Computed values

PET-MAD-S 1.6 (machine-learned potential) predicts that NbTa₂W₈ (C2/m) has an energy of formation of -0.05 eV per atom.